Within r2SCAN, Y6SnAs3S2 [C2/m] is found to have a Fermi-level density of states of 0.23 per eV per atom. monoclinic CaSn(AsO4)2 [C2/m] was studied in HSE06, where its calculated direct band gap equals 4.42 eV, its calculated electronic band gap Eg with SOC included equals 4.32 eV and its calculated direct gap Eg,dir with spin-orbit coupling included equals 4.42 eV. Within r2SCAN, monoclinic Sr2Rh2Al3 [C2/m] is found to have a mean Bader charge on strontium atoms of 1.29 e, a mean Bader charge on rhodium atoms of -2.91 e and a mean Bader charge on aluminum atoms of 1.08 e. Within r2SCAN, cubic Fr2ScInF6 [Fm-3m] is found to have a NN Sc–F separation of 2.03 Å, a NN In–F separation of 2.67 Å and a NN Fr–F separation of 3.34 Å. Within r2SCAN+rVV10, rhombohedral Tl3PbCe3Se8 [R-3m] is found to have a cell volume per atom of 31.5 Å3/atom. Within r2SCAN+rVV10, monoclinic C6H8Mn3O10P2 [P21/c] is found to have an electron effective mass at 5° from the c axis of 1.8 m0, a conduction-band effective mass along b of 2.1 m0 and a me* at 5° from the (100) plane normal of 2.1 m0. Within r2SCAN, the 119Sn nuclear gamma resonance (NGR) spectrum of hexagonal Y3Rh2Sn3 [P-62m] is found to have a Sn Mössbauer isomer shift with respect to CaSnO3 or SnO2 of 1.97 mm/s, a quadrupole splitting (QS) at the Sn site of 1.30 mm/s, a principal component of the electric field gradient at the tin site of -15.6 ×10²¹ V/m² and a tin electric field gradient (EFG) asymmetry parameter of 0.08. Au3In2Ga [Cmcm] was studied in r2SCAN, where its gold 5d density of states at the Fermi energy per eV per gold atom equals 0.084, its indium 5s density of states at the Fermi energy per eV per indium atom equals 0.11, its indium 5p density of states at the Fermi energy per eV per indium atom equals 0.41, its gallium 4s density of states at the Fermi energy per eV per gallium atom equals 0.091 and its gallium 4p density of states at the Fermi energy per eV per gallium atom equals 0.39. Within HSE06, orthorhombic SrLuCuTe3 [Cmcm] is found to have a calculated direct band gap of 1.52 eV, a calculated electronic band gap Eg with SOC included of 0.96 eV and a calculated direct gap Eg,dir with spin-orbit coupling included of 1.31 eV. Within r2SCAN, orthorhombic ZrZnIn [Amm2] is found to have a mean imaginary dielectric constant ε₂ due to interband transitions at wavelengths of 800 to 2500 nm of 33. Within r2SCAN, hexagonal Pa3Ru2RhGa3 [P-62m] is found to have a principal component of the electric field gradient at the gallium site of -4.80 ×10²¹ V/m², a gallium electric field gradient (EFG) asymmetry parameter of 0.14, a size of the Ga NMR quadrupolar coupling CQ of 19.9 MHz and a max. NQR freq. (Ga) of 9.96 MHz. orthorhombic MnZr2N3 [Immm] was studied in r2SCAN, where its NN Mn–N separation equals 1.79 Å and its NN Zr–N separation equals 2.17 Å. orthorhombic POF [Pna21] was studied in r2SCAN+rVV10, where its electron mass parallel to the c-axis equals 0.66 m0, its conduction-band effective mass along a equals 1.4 m0 and its conduction-band effective mass along b equals 2.0 m0. hexagonal Cr4GeC2S [P-6m2] was studied in r2SCAN, where its worst-axis resistivity scaling figure of merit ρ0 × λ equals 98.0 ×10⁻¹⁶ Ω m². Within r2SCAN, rhombohedral Hf4Co2IrCu [R-3m] is found to have a ΔHf of -0.51 eV per atom. Within r2SCAN, cubic Na15Sn4 [I-43d] is found to have a mean Bader charge on sodium atoms of 0.72 e and a mean Bader charge on tin atoms of -2.71 e. Within r2SCAN, Li2AgAsS4 [I-42m] is found to have a NN As–S separation of 2.18 Å, a NN Li–S separation of 2.40 Å and a NN Ag–S separation of 2.58 Å. triclinic C36H16F10O2 [P-1] was studied in r2SCAN+rVV10, where its energy above hull (E_hull) equals 266 meV atom⁻¹, its cohesion energy equals 5.53 eV per atom and its theoretical density equals 1.76 g/cm^3. Na3B5O8S [P21/c] was studied in HSE06, where its calculated direct band gap equals 5.28 eV and its calculated electronic band gap Eg with SOC included equals 5.21 eV. Within HSE06, In4SnS4 [Pa-3] is found to have a calculated direct band gap of 2.19 eV, a calculated electronic band gap Eg with SOC included of 2.13 eV and a calculated direct gap Eg,dir with spin-orbit coupling included of 2.13 eV. hexagonal Ti3C2Sb [P63/mmc] was studied in r2SCAN, where its Fermi-level density of states equals 0.40 per eV per atom. hexagonal ordered Ba0.5Sr0.5Sb [P-62m] was studied in r2SCAN+rVV10 shifted to the HSE06 gap, where its calculated absorption onset relative to the band gap equals 0.98 eV, its E_onset (direct absorption, α = 10/μm) equals 2.07 eV and its ideal solar cell efficiency for a 0.5 μm thick absorber with direct absorption only equals 8.4 %. monoclinic Yb2CoRhO6 [C2/m] was studied in r2SCAN+U, where its cell volume per atom equals 10.8 Å3/atom. Within r2SCAN+rVV10, tetragonal LaAuTe [P4/nmm] is found to have a principal component of the electric field gradient at the lanthanum site of 0.85 ×10²¹ V/m², a lanthanum electric field gradient (EFG) asymmetry parameter of 0.00, a size of the La NMR quadrupolar coupling CQ of 4.23 MHz, a max. NQR freq. (La) of 0.907 MHz, a principal component of the electric field gradient at the tellurium site of -1.58 ×10²¹ V/m² and a tellurium electric field gradient (EFG) asymmetry parameter of 0.00. Within r2SCAN+U, monoclinic MoP3O9 [Cc] is found to have a Mo 4d electron count per atom (filled states) of 4.0, an occupied Mo 4d band center relative to the valence band maximum of -2.59 eV, a P 3p electron count per atom (filled states) of 1.0, an occupied P 3p band center relative to the valence band maximum of -7.02 eV, an O 2p electron count per atom (filled states) of 4.9 and an occupied O 2p band center relative to the valence band maximum of -4.55 eV. Within r2SCAN, monoclinic SrPdZn11 [C2/m] is found to have an imaginary dielectric function ε2 (interband only) at 3 eV of 11 and an imaginary dielectric function ε2 (interband only) at 5 eV of 4.4. Within r2SCAN, hexagonal Cu6AuGa [P-6m2] is found to have a N(EF) with SOC of 0.25 per eV per atom. orthorhombic TiRh8Sn2 [Immm] was studied in r2SCAN, where its Ti 3d electron count per atom (filled states) equals 2.7, its centroid of the occupied Ti 3d PDOS (EF = 0) equals -2.50 eV, its Rh 4d electron count per atom (filled states) equals 8.3, its centroid of the occupied Rh 4d PDOS (EF = 0) equals -2.62 eV, its Sn 5s electron count per atom (filled states) equals 1.4 and its centroid of the occupied Sn 5s PDOS (EF = 0) equals -7.96 eV. Sr3Rh2 [Cmmm] was studied in r2SCAN, where its elastic stiffness constant C44 equals 20.8 GPa, its elastic stiffness constant C55 equals 14.8 GPa and its elastic stiffness constant C66 equals 17.3 GPa. triclinic C6H4FeN3O4S [P-1] was studied in r2SCAN+rVV10, where its mean Bader charge on iron atoms equals 1.06 e, its mean Bader charge on carbon atoms equals 0.02 e, its mean Bader charge on oxygen atoms equals -0.46 e, its mean Bader charge on nitrogen atoms equals 0.17 e, its mean Bader charge on hydrogen atoms equals 0.11 e and its mean Bader charge on sulfur atoms equals -0.28 e. Within r2SCAN, tetragonal ScRh2Ge [I4/mmm] is found to have a K0 of 185 GPa. tetragonal Ba2Nb5O9 [P4/mmm] was studied in r2SCAN, where its σ_abs/V for a small spherical nanoparticle in water at λ = 400–700 nm equals 20 μm²/μm³ and its σ_abs/V for a small spherical nanoparticle in water at λ = 700–1350 nm equals 9.6 μm²/μm³.